| Crystal | Symmetry | Method | Result |
|---|---|---|---|
| tetragonal SrIn2Cl4 | No. 122 | r2SCAN+rVV10 | lowest optical vibration -23 cm⁻¹; top vibration frequency 216 cm⁻¹ |
| triclinic RbAlSi2Te6 | No. 1 | r2SCAN+rVV10 | lowest optical vibration 42 cm⁻¹; highest vibration at Γ, with the longitudinal shift 390 cm⁻¹; frequency of Rb in step with its own copies 52 cm⁻¹ |
| trigonal Cd2Ru(CN)6 (cadmium hexacyanoruthenate(II)) | No. 162 | r2SCAN+rVV10 | lowest optical vibration 70 cm⁻¹; highest vibration at Γ, with the longitudinal shift 2168 cm⁻¹; total width of the hyperbolic ranges 145 cm⁻¹; lowest polar vibration 105 cm⁻¹ |
| orthorhombic KF5 | No. 44 | r2SCAN+rVV10 | lowest optical vibration 30 cm⁻¹; highest vibration at Γ, with the longitudinal shift 799 cm⁻¹; total width of the hyperbolic ranges 413 cm⁻¹ |
| rhombohedral CaCN2 (calcium cyanamide) | No. 166 | r2SCAN+rVV10 | lowest optical vibration 253 cm⁻¹; highest vibration at Γ, with the longitudinal shift 2224 cm⁻¹; total width of the hyperbolic ranges 212 cm⁻¹ |
| trigonal Na2Zr(OH)6 | No. 147 | r2SCAN+rVV10 | lowest optical vibration 117 cm⁻¹; highest vibration at Γ, with the longitudinal shift 3712 cm⁻¹; frequency of Na in step with its own copies 219 cm⁻¹ |
| Cs2Ni3Se4 | Fmmm | r2SCAN+rVV10 | lowest optical vibration 58 cm⁻¹; highest vibration at Γ, with the longitudinal shift 302 cm⁻¹ |
| orthorhombic lanthanum tantalate | - | r2SCAN+rVV10 | lowest optical vibration 55 cm⁻¹; highest vibration at Γ, with the longitudinal shift 852 cm⁻¹; total width of the hyperbolic ranges 629 cm⁻¹; lowest polar vibration 79 cm⁻¹ |
| tetragonal NaGaTe2 | No. 140 | r2SCAN+rVV10 | lowest optical vibration 65 cm⁻¹; highest vibration at Γ, with the longitudinal shift 233 cm⁻¹; frequency of Na in step with its own copies 101 cm⁻¹ |
| Sc2Hf5Ir3 | P4/mbm | r²SCAN | lowest optical vibration 34 cm⁻¹; highest vibration at Γ, without the longitudinal shift 194 cm⁻¹; frequency of Sc in step with its own copies 154 cm⁻¹ |
| monoclinic Ba2ZrTiS6 | No. 14 | r2SCAN+rVV10 | lowest optical vibration -45 cm⁻¹; highest vibration at Γ, with the longitudinal shift 428 cm⁻¹ |
| orthorhombic PbZrS3 | No. 62 | r2SCAN+rVV10 | lowest optical vibration 28 cm⁻¹; highest vibration at Γ, with the longitudinal shift 346 cm⁻¹ |
| orthorhombic BaIBr (barium bromoiodide) | No. 62 | r2SCAN+rVV10 | lowest optical vibration 48 cm⁻¹; top vibration frequency 154 cm⁻¹ |
| BiTeBr | Pnma | r2SCAN+rVV10 | lowest optical vibration 20 cm⁻¹; highest vibration at Γ, with the longitudinal shift 155 cm⁻¹ |
| monoclinic ZnNbVO6 | No. 8 | r2SCAN+rVV10 | lowest optical vibration -10 cm⁻¹; highest vibration at Γ, with the longitudinal shift 976 cm⁻¹ |
| TaO2(OCN) | P21 | r2SCAN+rVV10 | lowest optical vibration 35 cm⁻¹; highest vibration at Γ, with the longitudinal shift 2360 cm⁻¹; total width of the hyperbolic ranges 717 cm⁻¹ |
| triclinic BiBeF5 | No. 1 | r2SCAN+rVV10 | lowest optical vibration 84 cm⁻¹; highest vibration at Γ, with the longitudinal shift 936 cm⁻¹; total width of the hyperbolic ranges 495 cm⁻¹; lowest polar vibration 108 cm⁻¹ |
| trigonal MoSe2 (molybdenum diselenide) | No. 157 | r2SCAN+rVV10 | lowest optical vibration 72 cm⁻¹; highest vibration at Γ, with the longitudinal shift 350 cm⁻¹ |
| orthorhombic BiSeCl (bismuth selenochloride) | No. 62 | r2SCAN+rVV10 | lowest optical vibration 30 cm⁻¹; highest vibration at Γ, with the longitudinal shift 227 cm⁻¹ |
| monoclinic NaGaTeS | No. 9 | r2SCAN+rVV10 | lowest optical vibration 65 cm⁻¹; highest vibration at Γ, with the longitudinal shift 362 cm⁻¹; frequency of Na in step with its own copies 132 cm⁻¹ |
| orthorhombic Al(SCN)Cl2 | No. 26 | r2SCAN+rVV10 | lowest optical vibration 27 cm⁻¹; highest vibration at Γ, with the longitudinal shift 2236 cm⁻¹; total width of the hyperbolic ranges 270 cm⁻¹; lowest polar vibration 200 cm⁻¹ |
| trigonal Ti4Au2C2N | No. 164 | r²SCAN | lowest optical vibration 47 cm⁻¹; highest vibration at Γ, without the longitudinal shift 653 cm⁻¹; root-mean-square frequency of the vibrations 362 cm⁻¹ |
| orthorhombic TlPSe2S | No. 71 | r2SCAN+rVV10 | lowest optical vibration 22 cm⁻¹; highest vibration at Γ, with the longitudinal shift 519 cm⁻¹; frequency of Tl in step with its own copies 35 cm⁻¹ |
| tetragonal KTl4F5 | No. 87 | r²SCAN | lowest optical vibration 11 cm⁻¹; lowest polar vibration 28 cm⁻¹; width of negative permittivity between 30 and 330 cm⁻¹ 97 cm⁻¹ |